[HSE06 on r²SCAN+rVV10 geometries] polar Pca2₁ phase of Hf0.5Zr0.5O2 with 3.12 cat.% Mg and compensating vacancies on 1.56% of O sites, uniform switching with polar-spacer interchange, (111) film, ε_biax = -2%, one quasirandom Zr16Hf15MgO63 cell (remark: not checked against measurements): switching barrier = 40.3 meV per formula unit
[HSE06 on r²SCAN+rVV10 geometries] wz-AlN with Sc on 16.7% of all cation sites, added plane by plane to adjacent (0001) layers, Al40Sc8N48 cell relaxed to zero stress, spatially uniform P reversal passing through the layered hexagonal configuration (remark: not checked against measurements): switching barrier = 155.9 meV per formula unit
[r²SCAN+rVV10] w-ZnO:Sr with Sr at 16.7% of cation sites, zero stress, single Zn40Sr8O48 SQS, lowest-energy unconstrained switching path found, 48 f.u. reversed (remark: not checked against measurements): switching barrier = 41.3 meV per formula unit
[HSE06 on r²SCAN+rVV10 geometries] w-Ga0.75Sc0.25N:Lu with Lu at 2.08% of cation sites, fully relaxed, one Ga35Sc12LuN48 SQS, uniform switching through the layered hexagonal (P6_3/mmc) structure (remark: not checked against measurements): switching barrier = 264.7 meV per formula unit
[HSE06 on r²SCAN+rVV10 geometries] polar orthorhombic (Pca21) HfO2 with Ca on 3.12% of the cation sites and compensating vacancies on 1.56% of the O sites, (111) film at +3% biaxial strain, one quasi-random Hf31CaO63 cell, lowest unconstrained path found for polarization reversal in 32 formula units (remark: not checked against measurements): switching barrier = 21.2 meV per formula unit
[r²SCAN+rVV10] polar Pca2₁ phase of ZrO2 with 6.25 cat.% Y and compensating vacancies on 1.56% of O sites, (001) film, in-plane biaxial strain -3%, a single quasi-random Zr30Y2O63 configuration, best (lowest) unconstrained path found for reversing P in 32 f.u. (remark: not checked against measurements; the path passes a structure below both polar states): switching barrier = 23.3 meV per formula unit
[PBEsol] w-Al0.75Sc0.25N:Lu with Lu at 2.08% of cation sites, zero stress, single Al35Sc12LuN48 SQS, lowest-energy unconstrained switching path found, 48 f.u. reversed (remark: not checked against measurements): switching barrier = 71.5 meV per formula unit
[HSE06 on r²SCAN+rVV10 geometries] w-Al0.75Sc0.25N:Y with Y at 8.33% of cation sites, (0001) film, in-plane biaxial strain +2%, a single quasi-random Al32Sc12Y4N48 configuration, best (lowest) unconstrained path found for reversing P in 48 f.u. (remark: not checked against measurements): switching barrier = 50.6 meV per formula unit
[r²SCAN+rVV10] w-GaN:Y with Y at 8.33% of cation sites, 0% biaxially strained (0001) film, disorder represented by a single Ga44Y4N48 SQS, concerted polarization flip through the flat-layered hexagonal structure (remark: not checked against measurements): switching barrier = 507.9 meV per formula unit, energy of the reversed state relative to the start, with the dopants left in place = 0.4 meV per formula unit
[HSE06 on r²SCAN+rVV10 geometries] wurtzite-structure AlN with 18.8% cation-site occupancy by silicon and 6.25% charge-compensating metal-site vacancies, zero stress, single Al36Si9N48 SQS, lowest-energy unconstrained switching path found, 48 f.u. reversed (remark: not checked against measurements): switching barrier = 75.7 meV per formula unit
[HSE06 on r²SCAN+rVV10 geometries] polar orthorhombic (Pca21) HfO2 with Al on 12.5% of the cation sites, Ce on 6.25% of the cation sites and compensating vacancies on 3.12% of the O sites, stress-free, one quasi-random Hf26Al4Ce2O62 cell, uniform polarization reversal with oxygen crossing the cation planes, through Pbcm (remark: not checked against measurements): switching barrier = 207.5 meV per formula unit
[PBEsol] HfO2 (polar orthorhombic, No. 29) doped with Nb on 3.12% of cation sites and N on 1.56% of anion sites, no applied stress, one quasirandom Hf31NbO63N supercell, single-domain homogeneous reversal by way of the T phase (P4_2/nmc) (remark: not checked against measurements): switching barrier = 82.8 meV per formula unit, energy of the reversed state relative to the start, with the dopants left in place = -1.3 meV per formula unit, spontaneous polarization (half the charge switched along c) = 54.3 μC/cm²
[r²SCAN+rVV10] wurtzite AlN with Ca on 25% of the cation sites and Zr on 25% of the cation sites, stress-free, one quasi-random Al24Ca12Zr12N48 cell, uniform polarization reversal through the layered hexagonal structure (remark: not checked against measurements): switching barrier = 108.4 meV per formula unit, energy of the reversed state relative to the start, with the dopants left in place = -7.3 meV per formula unit, spontaneous polarization (half the charge switched along c) = 91.6 μC/cm²
[r²SCAN] polar orthorhombic (Pca21) Hf0.5Zr0.5O2 with Sr on 3.12% of the cation sites and compensating vacancies on 1.56% of the O sites, stress-free, one quasi-random Zr16Hf15SrO63 cell, lowest unconstrained path found for polarization reversal in 32 formula units (remark: not checked against measurements): switching barrier = 45.2 meV per formula unit
[r²SCAN] polar Pca2₁ phase of Hf0.5Zr0.5O2 with 3.12 cat.% Ca and compensating vacancies on 1.56% of O sites, (111) thin film, in-plane biaxial strain -3%, one Zr16Hf15CaO63 quasirandom supercell, homogeneous ferroelectric switching with the path passing through the tetragonal polymorph (remark: not checked against measurements): switching barrier = 33.5 meV per formula unit, energy of the reversed state relative to the start, with the dopants left in place = 27.2 meV per formula unit, spontaneous polarization (half the charge switched along c) = 50.0 μC/cm²
[r²SCAN] polar orthorhombic (Pca21) ZrO2 with Sn on 12.5% of the cation sites, stress-free, one quasi-random Zr28Sn4O64 cell, uniform polarization reversal through the tetragonal structure (remark: not checked against measurements): switching barrier = 39.3 meV per formula unit, energy of the reversed state relative to the start, with the dopants left in place = 1.5 meV per formula unit, spontaneous polarization (half the charge switched along c) = 44.6 μC/cm²
[r²SCAN] wurtzite AlN with Be on 2.08% of the cation sites and O on 2.08% of the anion sites, stress-free, one quasi-random Al47BeN47O cell, uniform polarization reversal through the layered hexagonal structure (remark: not checked against measurements): switching barrier = 234.6 meV per formula unit, energy of the reversed state relative to the start, with the dopants left in place = 0.0 meV per formula unit, spontaneous polarization (half the charge switched along c) = 134.4 μC/cm²
[PBEsol] wurtzite Al0.67Sc0.33N with Gd on 12.5% of the cation sites, stress-free, one quasi-random Al26Sc16Gd6N48 cell, lowest unconstrained path found for polarization reversal in 48 formula units (remark: not checked against measurements): switching barrier = 46.8 meV per formula unit
[r²SCAN+rVV10] Ce-doped polar orthorhombic HfO2 (Pca2₁) with Ce on 6.25% of cation sites, no applied stress, one quasirandom Hf30Ce2O64 supercell, single-domain homogeneous reversal by way of the T phase (P4_2/nmc) (remark: not checked against measurements): switching barrier = 72.3 meV per formula unit, energy of the reversed state relative to the start, with the dopants left in place = 3.3 meV per formula unit, spontaneous polarization (half the charge switched along c) = 51.7 μC/cm²
[r²SCAN+rVV10] wurtzite GaN with 33.3% Mg and 16.7% Nb on the cation sublattice, zero stress, single Ga24Mg16Nb8N48 SQS, lowest-energy unconstrained switching path found, 48 f.u. reversed (remark: not checked against measurements): switching barrier = 58.0 meV per formula unit
[r²SCAN] Pca21-phase HfO2 with silicon on 3.12% of its cation sites and charge-uncompensated vacancies on 1.56% of its O sites, zero stress, single Hf31SiO63 SQS, lowest-energy unconstrained switching path found, 32 f.u. reversed (remark: not checked against measurements; the saddle is unconfirmed; a path that begins at a vacancy wasn't tried): switching barrier = 62.2 meV per formula unit
[r²SCAN+rVV10] orthorhombic ZrO2 (Pca21, No. 29) with 6.25% of its cations replaced by Sr, one (001) cation plane being filled before the adjacent one is started, and 3.12% of its O sites left vacant to balance the charge, mechanically free, Zr30Sr2O62 cell, lowest of the unconstrained pathways found for reversing the polarization of 32 formula units (remark: not checked against measurements): switching barrier = 53.0 meV per formula unit
[HSE06 on r²SCAN+rVV10 geometries] ZrO2 (polar orthorhombic, No. 29) doped with Sc on 12.5% of cation sites and F on 6.25% of anion sites, all stresses relaxed to zero, one SQS model Zr28Sc4O60F4, homogeneous (not domain-wall) switching with polar and spacer layers swapped (remark: not checked against measurements): switching barrier = 73.6 meV per formula unit
[LDA] polar o-ZrO2 co-doped on the cation sublattice with Y (6.25%) and Ta (6.25%), no applied stress, one quasirandom Zr28Y2Ta2O64 supercell, single-domain homogeneous reversal by way of the T phase (P4_2/nmc) (remark: not checked against measurements): switching barrier = 32.7 meV per formula unit, energy of the reversed state relative to the start, with the dopants left in place = -3.4 meV per formula unit, spontaneous polarization (half the charge switched along c) = 55.8 μC/cm²